Calculated properties

- Zn_Si defect near the interface between amorphous SiO2 and the amorphous InGaZnO4 beneath it, a-SiO2 side, 2.1 Å from interface 2, site with 4 O nearest neighbors: hybrid DFT (HSE06) (remark: one site in one model; one charge is only metastable; includes a wider rearrangement of the stack; involves a charge at which the stack's own anions bond to each other; not converged with the cell's size; this method missed its lab check) +1/0 trap level above the valence band edge of amorphous InGaZnO4 -0.81 eV, E_c − E(+1/0), amorphous InGaZnO4 3.43 eV, +1/0 trap level above the valence band edge of amorphous SiO2 0.21 eV, E_c − E(+1/0), amorphous SiO2 7.26 eV